Simulation summary

Ge2Sb2Te5 (space group #8)
functional: SevenNet-0 (machine-learned potential)
volume: 32.6 Å³/atom

GaAlAsSb (space group #160)
functional: PET-OMat-S (machine-learned potential)
remark: without LO-TO splitting
highest zone-center phonon: 313 cm-1

ordered SnSe0.2Te0.8 (space group #166), biaxially strained by +0.5% in the (0001) plane
functional: MACE-MPA-0 (machine-learned potential)
volume: 31.7 Å³/atom

CuH (space group #186)
functional: LDA
lowest optical phonon at the zone centre (negative if imaginary): 94.47 cm⁻¹